| Formula | Case | Theory | Remark | Lower bound of log10 of the TiN(100)-to-SiO₂ uptake-rate ratio at 150 °C | Lower bound of log10 of the TiN(100)-to-SiO₂ uptake-rate ratio at 250 °C | Upper limit of log10 of the uptake rate on TiN(100) over that on SiO₂ at 150 °C | Upper limit of log10 of the uptake rate on TiN(100) over that on SiO₂ at 250 °C |
|---|---|---|---|---|---|---|---|
| clean TiN(100) versus amorphous SiO₂ with a surface OH density of 4.1 per nm² | initial uptake of (1-ethyl-1,4-cyclohexadiene)(ethylbenzene)ruthenium after the inhibitor (dimethylamino)trimethylsilane (100 Pa; a full layer wherever it stays), precursor at 10 Pa | transition-state theory on r2SCAN+rVV10 (no better than guessing on published processes) | this method missed its lab check on sticking probabilities; first steps on ideal surfaces, not a film's selectivity; one patch of a glass that a learned potential made; the limits are for a further step that takes 1 s or no time; the reference surface relaxed to a lower form; the slab has a lower form; this approach missed its lab check on selectivity; uptake on SiO2 is rough; uptake on TiN(100) may be too low | 36.1 | 29.3 | 39.5 | 32.6 |